DFT results

cleavage of the Si–Si bond in the Si cluster model SiF3-SiH3 by aqueous HF2⁻, 1 M etchant, 3 more waters treated explicitly, associative channel
functional: LC-ωPBE-D3(BJ)/SMD//B3LYP-D4
remark: this method missed its lab check
relative Gibbs energy of the pre-reactive complex (25 °C, separated reactants as zero): 21.1 kJ mol⁻¹
ΔG for forming the first intermediate, an adduct, from the separate reactants at 25 °C: -7.0 kJ mol⁻¹
ΔG‡ of TS2 (Si–F bond making with H transfer, 25 °C) measured from the separated reactants: 12.9 kJ mol⁻¹
ΔG(separated reactants → adduct Int2) at 25 °C: 1.8 kJ mol⁻¹
Gibbs energy of the third transition state relative to the separated reactants (Si-Si breaks and H transfer, 25 °C): 67.3 kJ/mol
Gibbs free energy change from the separated reactants to the product complex at 25 °C: -140.6 kJ mol⁻¹